Calculated properties

Task: estimate the DD-r2SCAN + one-dimensional multiphonon theory with HSE06 coupling result for a substitutional Hg impurity at the Hf site in monoclinic HfO2 (net spin 1 μB at charge -3 and 0 μB at charge -4, in a metastable form at charge -3) (remark: one charge is never the lowest (negative U); it has rearranged away from the named sites; the repulsion is overstated; such values missed their lab check badly, and real capture can be far faster).
Answer: electron capture cross-section σn at 300 K via direct multiphonon emission, defect charge q = -3 before capture 1.3e-21 cm²